We ran r2SCAN meta-GGA on NbPbS2 (space group P6_3/mmc, hexagonal) and found that its absorption of a small sphere in water (400 to 700 nm) is 14 μm²/μm³ and its absorption of a small sphere in water (700 to 1350 nm) is 8.8 μm²/μm³.
We ran r2SCAN meta-GGA on Ag2Yb (space group Imma, orthorhombic) and found that its mean Bader charge (Yb) is 1.38 e and its mean Bader charge (Ag) is -0.69 e.
When CoAuSe2 (space group P63/mmc) is calculated with r2SCAN meta-GGA, the nearest neighbours (Co–Se) is 2.37 Å and the nearest neighbours (Au–Se) is 2.43 Å.
When Ca2Cl8MnTl (space group P2/m, monoclinic) is calculated with r²SCAN+U+rVV10 shifted to the HSE06 gap, the computed onset above band gap is 0.28 eV, the onset of direct absorption at 10 per μm is 1.01 eV, the direct absorption at 589 nm is 2.2 per μm and the efficiency of an ideal solar cell 0.5 μm thick by direct absorption is 9.1 %.